{"compound": "bilayer of GaSe-type Ga2SSe (S-Ga-Ga-Se from the bottom) on GaS sliding from AbbA BaaB to AbbA CbbC stacking", "system": "stacking written from the bottom layer up, anion sites capitalized, lattice mismatch fully accommodated by strain", "method": "HSE06-D3(BJ) on r²SCAN+rVV10 geometries", "remark": "not checked against measurements", "electrostatic potential step change (top − bottom, in vacuum) [mV]": 1.1, "switchable out-of-plane polarization P_2D (half the absolute change in dipole per area) [pC/m]": 0.005}
{"compound": "antiparallel CdI2-type CaBr2 bilayer along the AbC AcB → AbC BaC sliding path", "system": "site order: bottom to top, uppercase = anion", "method": "r²SCAN+rVV10", "remark": "not checked against measurements", "electrostatic potential step change (top − bottom, in vacuum) [mV]": 77.6, "switchable out-of-plane polarization P_2D (half the absolute change in dipole per area) [pC/m]": 0.344, "layer-layer binding energy [meV Å⁻²]": 9.45, "interlayer slip barrier [meV per unit cell]": 15.03, "area-normalized sliding barrier [meV Å⁻²]": 0.973, "interlayer shear strength [MPa]": 205}
{"compound": "parallel CdCl2-on-HfSe2 heterobilayer sliding from the AbC AbC to the AbC BcA configuration", "system": "stacking written from the bottom layer up, anion sites capitalized, lattice mismatch fully accommodated by strain", "method": "HSE06-D3(BJ) on r²SCAN+rVV10 geometries", "remark": "not checked against measurements", "electrostatic potential step change (top − bottom, in vacuum) [mV]": -32.9, "switchable out-of-plane polarization P_2D (half the absolute change in dipole per area) [pC/m]": 0.146}